Calculated properties

Calculations on the reaction NH2(surface) + HF(g) → F(surface) + NH3(g) on GaN (10-10) slab with every top Ga bonded to one NH2 and every top N to one H, after swapping 6.1 NH2/nm² for F (surface unit cell of 0.99 nm²) with RPBE//r²SCAN+rVV10 (remark: not checked against measurements) yield a cumulative average reaction energy up to this coverage, starting from zero of -0.84 eV and a mean differential reaction energy over the coverage step from 4.1 per nm² to this coverage of -0.54 eV.

Calculations on the reaction 1/2 N2(g) → N(surface) on Si(100)-p(2×2) + 13.5 N/nm², adsorbed on the bare buckled-dimer surface (surface unit cell of 1.18 nm²) with r²SCAN+rVV10 (remark: this method missed its lab check on metals; a rebuilt layer, which a real surface needn't reach) yield a cumulative average reaction energy up to this coverage, starting from zero of -1.70 eV and a mean differential reaction energy over the coverage step from 10.2 per nm² to this coverage of -2.12 eV.

Calculations on the reaction O(surface) + 2 HF(g) → 2 F(surface) + H2O(g) on initially bare tetragonal SrTiO3(001), TiO2-ended, after replacing 9.9 O per nm² by 2 F each (1.21 nm² cell) with RPBE//r²SCAN+rVV10 (remark: not checked against measurements; a rebuilt layer, which a real surface needn't reach; the slab may be too thin) yield a cumulative average reaction energy up to this coverage, starting from zero of -1.99 eV and a mean differential reaction energy over the coverage step from 7.4 per nm² to this coverage of -2.23 eV.

With r²SCAN+rVV10, we obtain for the reaction H(surface) + HCl(g) → Cl(surface) + H2(g) on Ge(100)-(2×1), with one H on each dimer atom, after replacing 0.8 H per nm² by Cl (1.28 nm² cell) (remark: this method missed its lab check on metals) a cumulative average reaction energy up to this coverage, starting from zero of -0.71 eV.

With RPBE//r²SCAN+rVV10, we obtain for the reaction 1/2 Cl2(g) → Cl(surface) on Cl/diamond(100), coverage 11.9 Cl nm⁻², adsorbed on the clean 2×1 reconstruction with symmetric dimers (surface unit cell of 1.01 nm²) (remark: r2SCAN+rVV10 missed its lab check on metals; r2SCAN+rVV10's magnetism here may be an artefact) a cumulative average reaction energy up to this coverage, starting from zero of -0.71 eV and a mean differential reaction energy over the coverage step from 7.9 per nm² to this coverage of 0.91 eV.

With r²SCAN+rVV10, we obtain for the reaction 1/2 Cl2(g) → Cl(surface) on Cl/AlN(10-10) with 4.3 Cl atoms nm⁻² adsorbed on the originally clean surface (surface unit cell of 0.93 nm²) (remark: not checked against measurements; a rebuilt layer, which a real surface needn't reach) a mean differential reaction energy over the coverage step from 2.2 per nm² to this coverage of -2.14 eV.

With HSE06//r²SCAN+rVV10, we obtain for the reaction O(surface) + Br2(g) → 2 Br(surface) + 1/2 O2(g) on (001) surface of monoclinic WO3, bare at first, after ligand exchange of 5.5 O per nm² at a ratio of 2 Br per O (surface unit cell of 1.08 nm²) (remark: not checked against measurements; a rebuilt layer, which a real surface needn't reach) a cumulative average reaction energy up to this coverage, starting from zero of 1.63 eV.

Calculations on the reaction HCl(g) → HCl(surface, split or whole) on amorphous SiO2 with OH (rearranged, 0.7 HCl adsorbed per nm²) (surface unit cell of 1.45 nm²) with RPBE//r²SCAN+rVV10 (remark: not checked against measurements; a rebuilt layer, which a real surface needn't reach; one patch of a glass that a learned potential made) yield a cumulative average reaction energy up to this coverage, starting from zero of -0.39 eV.